First-principles data

r2SCAN predicts that ZrNiAl (P6₃/mmc) has a density of electronic states g(E) within roughly 0.2 eV on either side of the Fermi level of 0.496 states/eV per atom, an isotropically averaged Drude plasma energy of 4.377 eV, a Drude plasma frequency for light polarized in the basal plane of 3.759 eV, a ħω_p,c of 5.405 eV, a (ρλ)_avg over directions of 13.20 10⁻¹⁶ Ω m² and an in-plane ρλ product of 16.83 10⁻¹⁶ Ω m². MS-PBEl gives ScCuIn (F4̄3m) a density of electronic states g(E) within roughly 0.2 eV on either side of the Fermi level of 1.060 states/eV per atom and an average Fermi velocity of 2.954 10⁵ m/s. HSE06 predicts that Sc₃Pd₂Cu (P4/mmm) (remark: doubtful: the average over energy may be far from the value at the Fermi level itself, and can even change the other way) has a density of electronic states g(E) within roughly 0.2 eV on either side of the Fermi level of 0.448 states/eV per atom. r2SCAN predicts that HfTi₂Ga (Pmmm) has a density of electronic states g(E) within roughly 0.2 eV on either side of the Fermi level of 1.199 states/eV per atom, an average Fermi velocity of 2.527 10⁵ m/s, an isotropically averaged Drude plasma energy of 4.240 eV and a (ρλ)_avg over directions of 9.504 10⁻¹⁶ Ω m². PBEsol+D3(BJ) gives Sr₃ZnMg₃Si₂ (P6̄2m) (constrained to the Sr₃ZnAl₃Si₂ lattice) a density of electronic states g(E) within roughly 0.2 eV on either side of the Fermi level of 0.713 states/eV per atom. r2SCAN gives Ti₃NbPd₂ (P4/mmm) a density of electronic states g(E) within roughly 0.2 eV on either side of the Fermi level of 1.171 states/eV per atom, a Hill shear modulus of 33.59 GPa, a Hill-averaged Young's modulus of 93.94 GPa, an elastic stiffness constant C11 of 184.5 GPa, an elastic stiffness constant C12 of 170.9 GPa and an elastic stiffness constant C13 of 112.6 GPa. PBEsol gives Ag₈CuNi (Cmmm) (-1.5% equibiaxial strain in (001)) a density of electronic states g(E) within roughly 0.2 eV on either side of the Fermi level of 0.329 states/eV per atom, a strain energy of 3.091 meV atom⁻¹ and an average of the two in-plane principal stresses (tension taken as positive) of -2.215 GPa. PBEsol gives Mo₂Al (Fmmm) a density of electronic states g(E) within roughly 0.2 eV on either side of the Fermi level of 0.639 states/eV per atom, an average Fermi velocity of 5.412 10⁵ m/s, a Hill shear modulus of 91.43 GPa, a Hill-averaged Young's modulus of 239.5 GPa, an isotropically averaged Drude plasma energy of 6.084 eV and a (ρλ)_avg over directions of 8.095 10⁻¹⁶ Ω m².